{"compound": "ThH2Br2", "space_group": "R-3m, no. 166", "method": "PBEsol's bands and phonons, by Fröhlich's formula", "Fröhlich coupling α of the more strongly coupled carrier": 2.4}
{"compound": "LiScSe2", "space_group": "P3m1", "method": "PBEsol's bands and phonons, by Fröhlich's formula", "Fröhlich coupling α of the more strongly coupled carrier": 1.5}